Calculated properties

## V_Si near the interface of SiO2 on the polar faces of 4H-SiC, model 3, 0.6 Å into 4H-SiC from interface 1, the Si face (0001) against SiO2, site bonded to 3 C + 1 O
HISS results
remark: one site in one model; the defect moves or rebonds away from this site; includes a wider rearrangement of the stack; the same calculation in HSE06 missed its lab check
effective correlation energy U for defect charge q = -1: -0.37 eV